## LaThN2 (space group R-3m)
r2SCAN, from the optical spectrum results
plasma energy of the free electrons: 4.89 eV

## FeSn2 (iron distannide) (space group I4/mcm)
r2SCAN, from the optical spectrum results
plasma energy of the free electrons: 2.77 eV

## K3Tl4Te4 (space group Immm), wavelength: 555, thickness: 200
PBEsol, from the optical spectrum results
plasma energy of the free electrons: 2.44 eV

## MgTiIn2 (space group P4/mmm), wavelength: 633, thickness: 10
PBEsol, from the optical spectrum results
plasma energy of the free electrons: 4.05 eV